Computed values

According to SevenNet-0 (machine-learned potential), As2BIn2P (Imm2) (remark: doubtful: it relaxed to a cell whose proportions differ from the given one's by over 8%) has a formation energy from the elements of 0.06 eV per atom. At the PET-MAD-S 1.6 (machine-learned potential) level, Al3Ba5Ga2Sn (P-6m2) shows a formation energy from the elements of -0.56 eV per atom. At the PBEsol level, AuIn8Pd6 (R-3) shows a formation energy from the elements of -0.46 eV per atom. At the r2SCAN level, AgCuGa2TeSe3 (P1) shows a formation energy from the elements of -0.48 eV per atom. According to HSE06, MoTa (P4mm) (remark: doubtful: it includes the strain energy of another functional's geometry) has a formation energy from the elements of -0.18 eV per atom. At the PBEsol level, CsAcSSe (R3m) shows a formation energy from the elements of -1.82 eV per atom. At the PET-MAD-S 1.6 (machine-learned potential) level, Hf3Sc2Zn6Zr (I4mm) shows a formation energy from the elements of -0.31 eV per atom. At the HSE06 level, Fe13Co2Ir (P4/mmm) shows a formation energy from the elements of -0.17 eV per atom. According to HSE06, Al2CoRu2 (I4/mmm) (remark: doubtful: it includes the strain energy of another functional's geometry) has a formation energy from the elements of -0.52 eV per atom. At the SevenNet-0 (machine-learned potential) level, BaF12Mg2Pb3 (Amm2) shows a formation energy from the elements of -2.98 eV per atom. According to LDA, AgCs2F5 (P4/mmm) (remark: doubtful: it includes the strain energy of another functional's geometry) has a formation energy from the elements of -2.13 eV per atom. At the MACE-MPA-0 (machine-learned potential) level, Al3B10Mg2 (P6/mmm) shows a formation energy from the elements of -0.15 eV per atom.